Calculated properties

Mo₅Ge₃ (I4/mcm, No. 140), r2SCAN structure by r2SCAN with spin–orbit coupling -> a-axis ρ₀λ figure of merit in the constant-mean-free-path approximation 19.0 ×10⁻¹⁶ Ω m², c-axis ρ₀λ figure of merit in the constant-mean-free-path approximation 14.5 ×10⁻¹⁶ Ω m², product of bulk resistivity and electron mean free path ρ0λ (constant λ, conductivity averaged over directions) 17.2 ×10⁻¹⁶ Ω m²
MgO (Fm-3m, No. 225), In substituting for Mg (In_Mg), charge +1 by DFT (PBEsol) -> shortest In–O distance around In (×6) 2.14 Å, In–O bond-stretching stiffness for each of the 6 O atoms closest to In 6.2 eV/Å²
Al (Fm-3m, No. 225), La substituting for Al at the unstable stacking fault for 1/6[11-2] slip on (111) by RPBE on r2SCAN geometries (remark: not checked against measurements) -> segregation energy at the site closest to the fault plane (negative = bound) -0.479 eV
amorphous indium gallium zinc oxide with In:Ga:Zn = 1:4:1 by DFT (r2SCAN) (remark: a learned potential made the glass) -> mean Bader charge per In atom 1.97 e, mean Bader charge per Ga atom 1.96 e, mean Bader charge per Zn atom 1.33 e, mean Bader charge per O atom -1.31 e
Pt₂Al₃ (P-3m1, No. 164) by RPBE (remark: not checked against measurements) -> a-axis ρ₀λ figure of merit in the constant-mean-free-path approximation 14.7 ×10⁻¹⁶ Ω m², c-axis ρ₀λ figure of merit in the constant-mean-free-path approximation 27.9 ×10⁻¹⁶ Ω m², ρλ averaged over directions at constant λ 17.5 ×10⁻¹⁶ Ω m²
dissociative (e,2e) reaction of gas-phase SnH₂(CO) leading to neutral SnH(CO) and the H⁺ ion by ωB97M-V//ωB97X-D3(BJ) (remark: not checked against measurements) -> thermochemical threshold at 0 K 16.04 eV
Cl-covered Si(110), reaction GeH2(g) + Cl* → GeH2Cl* (insertion in a surface bond) at a surface Si atom, 1.25 nm² cell by transition-state theory on r2SCAN+rVV10 (remark: not checked against measurements; includes the strain of a crowded layer) -> log rate (base 10, s⁻¹ per free site) with the gas at 1 Torr as the initial state, at 400 °C -0.2, log rate (base 10, s⁻¹ per free site) with the gas at 1 Torr as the initial state, at 600 °C 0.2, log rate (base 10, s⁻¹ per free site) with the gas at 1 Torr as the initial state, at 800 °C 0.4, log rate (base 10, s⁻¹ per free site) with the gas at 1 Torr as the initial state, at 1000 °C 0.6, log10 k_ads→TS (k in s⁻¹) at 400 °C 6.8, log10 k_ads→TS (k in s⁻¹) at 600 °C 7.7
adsorbed hydrogen atom on Si-terminated TiSi₂(111) (C54 phase) in the presence of 15.4 preadsorbed Si atoms per nm², 1.82 nm² cell by rev-vdW-DF2 (remark: this method missed its lab check on clean surfaces; the surface itself rearranges; the layer rearranges into a lower form than its reference; the layer is metastable) -> formation energy relative to H₂(g) -0.45 eV
H-loss channel forming SiFCl⁻ in DEA to gaseous SiHFCl by B2GP-PLYP-D3(BJ)//ωB97X-D3(BJ) (remark: not checked against measurements) -> thermochemical threshold at 0 K 1.13 eV
alpha-quartz SiO₂(0001) bearing 9.7 geminal silanol groups per square nanometer, Cl atom (bonded to Al; one of 3 alike) of intact adsorbed AlCl3, coverage 0.70 per nm² by HSE06 ΔSCF on r2SCAN+rVV10 geometries (remark: its lab check passed, but had no case like this) -> Cl 2p3/2 core-level binding energy (CLBE, from the surface's pre-adsorption vacuum level, aligned to one measured peak) 204.74 eV
hydroxyl-covered (0001) face of alpha-Al₂O₃ with 15.3 bridged OH groups/nm², band of the O-H stretch of weakly hydrogen-bonded OH bonded to two Al (mixed with the O-H stretch of hydrogen-bonded OH bonded to two Al; one mode per cell) at the reacting site after the step O-H* + SiMe3Cl → O-SiMe3* + HCl, 1.4 nm² cell by DFT (PBEsol) (remark: not checked against measurements; the product may have lower forms; rough, from few k-points) -> in-plane IR intensity per cell (x + y) 58 km/mol
wet-etch step in which HF in water breaks the Si-O bond of the SiO₂ cluster model Si(OSiH₃)(OH)₂-OH, 3 further explicit waters, etchant at 1 mol/L, an alternative to the lowest path found, associative path by PBE0-D3(BJ)/SMD//B3LYP-D4 (remark: this method missed its lab check) -> free energy of activation ΔG_act (25 °C, max. rise from reactants or any prior minimum) 66.2 kJ/mol